Simulation summary

Zr₂KF₈ [C2/m] | r2SCAN | Curie temperature T_C 80 K | mean-field ordering temperature 148 K | Curie-Weiss temperature θ_CW 148 K | magnon bandwidth 346 meV
Na2UTe2O10 [C2/m] | r2SCAN | elastic constant C11 48.5 GPa | elastic constant C12 19.1 GPa | elastic constant C13 29.2 GPa | elastic constant C22 242 GPa | elastic constant C23 42.4 GPa | elastic constant C33 140 GPa
GaLa₂N₃ [C2/c] | HSE06 | calculated smallest valence-to-conduction band separation at the same k-point 2.78 eV | calculated E_g^SOC 2.62 eV
InSb₃Te₆ [P2₁/m] | r2SCAN + SOC | band gap E_g including spin-orbit coupling (r2SCAN) 0.17 eV
Ga₄TiSc₃ [Pmma] | r2SCAN | atomic volume 17.9 Å3/atom
MgAg2Al2 [C2/m] | r2SCAN | shear modulus G 28.7 GPa | elastic modulus (E) 77.2 GPa | Poisson's ratio σ 0.35 | volumetric mass density 5.61 g/cc | hydrostatic bulk modulus 81.5 GPa | Ranganathan–Ostoja-Starzewski anisotropy index 3.3
NaH₂ICl₈ [C2/m] | r2SCAN+rVV10 | m_e* 2.10 m0
PrRb₂Cl₅ [Pnma] | r2SCAN+rVV10 | K_0 22 GPa